DFT results

TiMo3Te8 (Pmm2), neutral vacancy on the Mo sublattice (site 2 of 3), 24-atom cell, from the pure elements
functional: rVV10
E_f: 2.59 eV

Fe3PtNi4 (I4/mmm), neutral vacancy on the Ni sublattice, 32-atom cell, from the pure elements
functional: PBEsol
E_f: 1.90 eV

Ca2Pt4Zn3Ga (P-4m2), neutral vacancy on the Pt sublattice (site 2 of 3), 30-atom cell, from the pure elements
functional: r2SCAN+SOC
remark: doubtful: it includes the strain energy of another functional's geometry
E_f: 1.64 eV

Sn4PtS2Se8 (P3m1), neutral Sn antisite on the S site (next to 3 Pt), 45-atom cell, from the pure elements
functional: r2SCAN+rVV10
E_f: 0.63 eV

Hf3TaRu2 (P4/mmm), neutral Ta vacancy, 24-atom cell, from the pure elements
functional: PBEsol
E_f: 2.02 eV

Mo3VSeTe7 (P3m1), neutral vacancy on the Mo sublattice (site 2 of 3), 36-atom cell, from the pure elements
functional: PET-OMat-S (machine-learned potential)
remark: doubtful: it includes the strain energy of another functional's geometry
E_f: 2.90 eV

Ca3CrN3 (Cmcm), neutral vacancy on the Ca sublattice (site 1 of 2), 28-atom cell, from the pure elements
functional: MACE-MPA-0 (machine-learned potential)
E_f: 1.31 eV

CaCu6As2 (P4/mmm), neutral vacancy on the As sublattice, 36-atom cell, from the pure elements
functional: r2SCAN
E_f: 1.29 eV